Simulation summary

When a (112)-oriented surface of orthorhombic NiTiSi (no spin) is calculated with r²SCAN, the surface energy is 2.37 J/m2.
When Ca2Y2O5 (space group P21/m) is calculated with r²SCAN, the formation energy is -3.54 eV/atom.